DFT results

•N≡Ga3 center near the SiO₂ interface with polar GaN surfaces, 0.8 Å into the GaN from interface 2, the N face, (000-1), of GaN against SiO2, total charge 0, reaction: N-H + H′2 → N-H′ + HH′ by RPBE (remark: one path at one site in one model; not checked against measurements) → energy of the initial state relative to the neutral passivated site alone and H2 in the gas 0.09 eV, energy of the transition state relative to the neutral passivated site alone and H2 in the gas 2.29 eV, energy of the final state relative to the neutral passivated site alone and H2 in the gas 0.09 eV
Al3≡N• dangling bond near the Al₂O₃/Al₀.₂₅Ga₀.₇₅N(0001) interface, 1.1 Å into the Al0.25Ga0.75N from interface 2, the N face, (000-1), of Al0.25Ga0.75N against Al2O3, total charge 0, reaction: N-H + H′2 → N-H′ + HH′ by r2SCAN+rVV10 (remark: one path at one site in one model; not checked against measurements) → energy of the initial state relative to the neutral passivated site alone and H2 in the gas 0.85 eV, energy of the transition state relative to the neutral passivated site alone and H2 in the gas 2.82 eV, energy of the final state relative to the neutral passivated site alone and H2 in the gas 0.85 eV
SiO₂ on Si₀.₇₅Ge₀.₂₅(110) with the in-plane lattice parameter of the Si₀.₇₅Ge₀.₂₅ fixed to that of Si, Si dangling bond (backed by three Si, a centre of the Pb family) near the interface, 0.7 Å into the Si0.75Ge0.25 from interface 2, total charge 0, reaction: Si-H + H′2 → Si-H′ + HH′ by HSE (remark: one path at one site in one model; this method missed its lab check) → energy of the initial state relative to the neutral passivated site alone and H2 in the gas 0.65 eV, energy of the transition state relative to the neutral passivated site alone and H2 in the gas 3.08 eV, energy of the final state relative to the neutral passivated site alone and H2 in the gas 0.65 eV